According to PBE0-D3(BJ)/SMD//B3LYP-D4 with no outer waters and a literature proton hydration energy, the aqueous half-reaction [RuF5(H2O)]⁻ + e⁻ ⇌ [RuF5(H2O)]²⁻ (remark: the same calculation in ωB97M-V/SMD missed its lab check; the method's mean absolute error on like measurements is 0.38 V) has a standard electrode potential relative to the standard hydrogen electrode (SHE) of -0.11 V. According to LAK on r²SCAN geometries, a Ga atom (bonded to 5 O; 2.62 Å from the defect) at interstitial H (charge +1; as a hydroxyl; nearest metals Ga at 2.5 Å, Ga at 2.6 Å, Ga at 2.6 Å, Ga at 3.2 Å and Ga at 3.3 Å) in amorphous Ga<sub>2</sub>O<sub>3</sub> (a-Ga<sub>2</sub>O<sub>3</sub>) (remark: such values missed their lab check; a learned potential made the glass) has a NQCC C_Q for Ga-71 of 20.7 MHz. According to r²SCAN+rVV10, initially clean diamond(100)-(2×1) with symmetric dimers after adsorption of 11.9 F atoms per nm² (1.01 nm² slab cell) (remark: r2SCAN+rVV10's magnetism here may be an artefact; this method missed its lab check on level shifts) has a valence band maximum of the slab relative to vacuum of -7.76 eV and a slab E<sub>C</sub> relative to the vacuum level of -4.85 eV. At the optB88-vdW//r²SCAN+rVV10 level, the reaction OctSH → C8H17S* + H* (by C-H scission; OctSH = 1-octanethiol) on pristine Ru(0001) (in-plane cell area 1.57 nm²) (remark: r2SCAN+rVV10 missed its lab check on barriers; crowded by its periodic images) shows an E<sub>a</sub> from the adsorbed state of 0.82 eV. At the r²SCAN+rVV10 level, wurtzite AlN alloyed with La at 33.3% of the cation sites ((0001) film, biaxial strain ε = -1%, one Al<sub>32</sub>La<sub>16</sub>N<sub>48</sub> quasirandom cell, no domain walls) (remark: not checked against measurements) shows a stress-form piezoelectric constant (e33) of 0.99 C/m2, a stress-form piezoelectric constant (e31) of -0.83 C/m2, a stress-form piezoelectric constant (e15) of -0.86 C/m2 and an effective thin-film piezoelectric coefficient e<sub>31</sub>,f of -1.25 C/m2. According to CCSD(T)//ωB97X-D3(BJ), dissociative electron ionisation of an isolated TiF<sub>3</sub>Cl molecule into TiF<sub>3</sub>⁺, atomic chlorine and 2 outgoing electrons (remark: not checked against measurements; some of this molecule's thresholds have a large triples correction) has a reaction threshold energy from thermochemistry at 0 K of 13.47 eV. At the r²SCAN+rVV10 level, MoOF4 adsorbed on a full inhibitor layer of (dimethylamino)trimethylsilane (bound by SiMe3(NMe2) + H* → SiC3H9* + C2H7N; 2.8 per nm²) on amorphous SiO<sub>2</sub> surface bearing 4.1 OH groups per nm² (in-plane cell area 1.45 nm²) (remark: one patch of a glass that a learned potential made; the slab has a lower form) shows a minimum Mo(molecule)–C(inhibitor) distance of 3.11 Å, a height of the precursor Mo atom above the topmost heavy atom of the undisturbed layer of 0.6 Å and an adsorbate net charge from Bader analysis of -0.06 e. At the r²SCAN+rVV10//rev-vdW-DF2 level, the elementary step SiF<sub>2</sub>N(CH<sub>3</sub>)<sub>2</sub>* + * → SiFN(CH<sub>3</sub>)<sub>2</sub>* + F* on NbSi<sub>2</sub>(10-12) with Si termination (remark: not checked against measurements) shows a reaction energy for separately adsorbed reactants and products of 0.50 eV. According to r2SCAN, O interstitial in amorphous In-Zn-O (In:Zn = 1:2) (at a site where it rests at charge 0 as a peroxide ion, with O bonded to In at 2.18 Å, In at 2.23 Å, In at 2.32 Å, and O bonded to Zn at 2.02 Å, Zn at 2.05 Å, Zn at 2.27 Å) (remark: a learned potential made the glass; not checked against measurements, and a related check on crystals missed; a single hole may be bound too weakly; one site in one model; includes a lasting rearrangement of the glass; a lower form of another sort isn't counted) has an effective electron correlation energy (U) of -0.51 eV. According to dielectric-dependent range-separated hybrid r²SCAN, Nb on Mo's site in free-standing monolayer MoSSe (Janus 2H) has a favored charge state with the Fermi energy at the gap centre of -1 e, a most positive thermodynamically stable charge of 1 e and a lowest thermodynamically stable charge state of -1 e. At the TASK level, interstitially incorporated H close to where the Al<sub>2</sub>O<sub>3</sub> film meets the 4H-SiC(0001) substrate (5.2 Å into the 4H-SiC from interface 1, the Si face, (0001), of 4H-SiC against Al2O3, bonded to 1 C + 1 Si at charge +1, bonded to 4 Si at charge -1) (remark: one site in one model; the same calculation in HSE06 missed its lab check) shows a (+1/-1) charge transition level above the VBM of 4H-SiC of 1.45 eV. According to r2SCAN, an O atom (bonded to 1 In and 3 Zn; 3.19 Å from the defect) at interstitial H (charge -1; as H on metal; nearest metals Zn at 1.6 Å, Zn at 1.7 Å, Zn at 2.7 Å, Zn at 2.8 Å and In at 2.8 Å) in amorphous indium-zinc oxide (1:5 In:Zn) (remark: not checked against measurements; a learned potential made the glass; usually not the lowest form at this charge; without the cell's charged background, about 0.2 eV higher per unit of positive charge; with the core hole its sign may differ) has an initial-state ΔBE(O 1s) vs. the O mean in the defect-free film of 0.15 eV and an initial-state ΔBE(O 1s) vs. the same atom without the defect of -0.05 eV. At the r²SCAN+rVV10 level, a rearranged, initially bare monoclinic HfO<sub>2</sub>(001) surface at an adsorbed HF coverage of 17.1 nm⁻² (1.05 nm² slab cell) (remark: a rebuilt layer, which a real surface needn't reach; from a provisional projection) shows a mean ICOHP of the intact O–Hf back bonds before modification, for surface O bonded to 1 H of the added atoms of -4.63 eV and an average O-Hf back-bond ICOHP after surface modification (unbroken bonds, surface O with 1 added H) of -4.00 eV. According to harmonic transition-state theory on rev-vdW-DF2, the reaction Mo(EtCp)* + O* → Mo(cyclo[C(CH2CH2)CHCHCHCH])* + OH* on Mo(110) (remark: this method missed its lab check on barriers) has a log10 of the forward rate constant in s⁻¹ at 200 °C, per site at unit coverages of -6.6, a log10 of the forward rate constant in s⁻¹ at 300 °C, per site at unit coverages of -3.3, a log10 of the forward rate constant in s⁻¹ at 400 °C, per site at unit coverages of -1.0 and a log10 k<sub>b</sub> (s⁻¹ per site, unit coverages) at 300 °C of 2.7. At the rev-vdW-DF2 level, Rh(CH2CHCH2)2(CH2CHCH) adsorbed on Rh(211) shows a total net Bader charge summed over the adsorbate atoms of -0.42 e, a work function change upon adsorption at one adsorbate per 1.78 nm² of -0.69 eV and a harmonic ν<sub>max</sub> of the adsorbate of 3116 cm^-1. At the r²SCAN+rVV10 level, EtOH adsorbed on bare bixbyite Y2O3(111) (coverage 0.52 per nm², reacted: split into C2H5O (on Y) and H (on O), 1 O-H bond opened) (remark: other products may be lower) shows a reactive chemisorption energy, gas-phase reference (negative = exothermic) of -2.58 eV. According to r²SCAN+rVV10, a gain peak (mostly the symmetric C-H stretch of CH3 bonded to N) in the infrared difference spectrum (after less before, reacting groups only, field normal to the surface, 20 cm-1 line width) of the step SiMe3(NMe2) → SiMe3* + NMe2* on bare Si(100), with buckled dimers (p(2×2)) (1.2 nm² cell) (remark: not checked against measurements; this method's intensities are noisy on Si and Ge, and weak ones by twofold or more; the product may have lower forms) has a gain in integrated IR intensity per cell, taken as that of one line of matching height of 24 km/mol. According to rev-vdW-DF2, MoO(NH)Cl<sub>3</sub>/β-Mo<sub>2</sub>N(001) (mixed Mo/N termination) has a d<sub>min</sub>(Mo_ads-Mo_surf) of 2.77 Å, a closest Cl(ads)–Mo(surf) contact of 2.42 Å, a closest N(ads)–Mo(surf) contact of 1.95 Å, a closest O(ads)–Mo(surf) contact of 1.98 Å, a maximum Mo-Cl bond length within the adsorbate of 2.62 Å and a Mo–N bond length in the adsorbate of 1.92 Å. At the HSE06-D3//r²SCAN+rVV10 level, N2 adsorbed on bare monoclinic ZrO2(-111) (coverage 0.75 per nm², intact) shows an E<sub>ad</sub> (negative values indicate attraction to the surface) of -0.35 eV. According to r²SCAN-D4/SMD//B3LYP-D4, the aqueous oxidation of the Si-Si bond of SiH(OSiH3)2-SiH3 (a cluster model of silicon's native oxide) by HO2⁻ (stepwise oxidation mechanism, 3 additional explicit waters, etchant concentration 1 mol/L) (remark: this method missed its lab check) has a Gibbs free energy barrier at 25 °C (largest rise from the reactants or any preceding minimum) of 27.5 kJ mol⁻¹ and a lg(k/s⁻¹) per bond from Eyring theory at 25 °C and c(etchant) = 1 mol/L of 8.0. At the LAK on r²SCAN geometries level, a Ga atom (bonded to 4 O; 3.38 Å from the defect) at an O vacancy holding two H (charge 0; as two H on metals; the missing O was bonded to 1 In and 2 Ga; nearest metals Ga at 1.8 Å, In at 2.1 Å, Ga at 2.5 Å, Zn at 3.3 Å and Ga at 3.4 Å) in non-crystalline In–Ga–Zn oxide with [In]:[Ga]:[Zn] = 2:3:1 (remark: such values missed their lab check; a learned potential made the glass; the sign means little, as η is near 1) shows a NQCC C_Q for Ga-71 of 10.8 MHz. At the scalar-relativistic r²SCAN level, an isolated Xe⁰–Ir⁰ atom pair (lowest state found, referenced to the free atoms) (remark: not checked against measurements; lacks spin-orbit coupling, which matters here) shows a pair interaction energy at an interatomic distance of 2 Å of 3.313 eV, a pair interaction energy at an interatomic distance of 2.2 Å of 0.916 eV, a pair interaction energy at an interatomic distance of 2.4 Å of 0.283 eV, a pair interaction energy at an interatomic distance of 2.6 Å of 0.027 eV and a pair interaction energy at an interatomic distance of 2.8 Å of -0.137 eV. According to r2SCAN, a Ga atom (bonded to 4 O at 1.80 to 1.89 Å) (the highest in coupling of 4 such) in amorphous In-Ga-Zn oxide (In:Ga:Zn = 1:3:2) (defect-free, quenched sample 4) (remark: such values missed their lab check; a learned potential made the glass) has a NQCC C_Q for Ga-71 of -11.9 MHz and an electric field gradient asymmetry parameter of 0.86. According to DD-r²SCAN, interstitial Pt in 4H-SiC (space group P63mc) (net spin 1 μB at charge -1 and 0 μB at charge -2) (remark: such values missed their lab check) has a free-to-bound emission linewidth at 0 K (hole capture in charge state -2) of 0.42 eV.